Simulation summary

We ran PBEsol on rescaled r2SCAN geometries on the W-H pair (W on Mo's site and interstitial H) in Mo (Im-3m) (108-site supercell, 2.88 Å apart, sharing 2 host neighbours, H beside 4 Mo) (remark: not checked against measurements) and found that its binding energy E_b (positive values indicate an attractive interaction) is -0.013 eV.
When one Pb atom on free-standing monolayer GaSe with one Se vacancy in the upper face is calculated with rev-vdW-DF2 on r2SCAN+rVV10 geometries (remark: the same calculation in r2SCAN+rVV10 missed its lab check; may not be converged), the depth of the deepest binding site below the free-atom energy (positive if bound) is 2.45 eV, the transition-state energy relative to the isolated atom, for passage through the sheet is -0.45 eV, the energy at the most stable site relative to an adatom on the pristine sheet is -1.59 eV and the relative energy of the pass-through transition state (zero: adatom on pristine sheet) is 0.40 eV.
When the Zr-Cl complex formed by replacing two Cu atoms with one Zr and one Cl in Cu (copper) (Fm-3m) (108 sites, pair separation 4.00 Å, site-to-site distance 3.57 Å, zero shared host neighbours) is calculated with RPBE on rescaled r2SCAN geometries (remark: the same calculation in r2SCAN missed its lab check on indium's pairs in Cu and Ag), the binding energy E_b (positive values indicate an attractive interaction) is -0.126 eV.
We ran r2SCAN on the H-O interstitial pair in RuAl (ruthenium aluminide) (Pm-3m) (CsCl structure type, 108 lattice sites, pair separation 2.42 Å, no common host nearest neighbours, H with 2 Ru and 2 Al nearest neighbours, O with 2 Al and 2 Ru) (remark: not checked against measurements) and found that its binding energy E_b (positive values indicate an attractive interaction) is -0.203 eV.
We ran r2SCAN on the F-O pair (F off-centre on a vacant Si site and O off-centre on a vacant Ni site) in NiSi (nickel monosilicide) (Pnma) (MnP type structure, 96-site supercell, 2.45 Å apart, on lattice sites 2.31 Å apart, sharing no host neighbours, F beside 3 Ni, O beside 2 Si) (remark: not checked against measurements; may include binding to the vacancies beside the guests; the interaction reaches far, so further shells and periodic images may matter) and found that its binding energy E_b (positive values indicate an attractive interaction) is 0.702 eV.
We ran PBEsol on rescaled r2SCAN geometries on the complex of two manganese atoms replacing two aluminum atoms in Al (aluminum) (Fm-3m) (separated by 4.87 Å in a supercell with 108 lattice sites, nominal site-to-site distance 4.88 Å, 2 host atoms adjacent to both, local moments oppositely aligned) (remark: the same calculation in r2SCAN missed its lab check on indium's pairs in Cu and Ag; may not be converged with the k-mesh) and found that its binding energy E_b (positive values indicate an attractive interaction) is 0.073 eV.
We ran HSE06-D3(BJ) on r2SCAN+rVV10 geometries on one S atom on suspended monolayer h-BN with a tetravacancy from removing one N and its three nearest neighbours, its 6 edge atoms each passivated by one H (remark: barely checked against measurements) and found that its energy released on binding the free atom at its most stable site is 1.18 eV and its energy relative to an adatom on the pristine sheet, at its deepest site is -0.40 eV.
We ran RPBE on rescaled r2SCAN geometries on a pair of substitutional manganese (replacing ruthenium) and interstitial oxygen atoms in Ru (ruthenium) (P6_3/mmc) (96-site cell, 1.77 Å separation, no common host neighbours, O with 3 Ru neighbours) (remark: not checked against measurements; the functionals find different magnetic states) and found that its binding energy E_b (positive values indicate an attractive interaction) is 0.934 eV.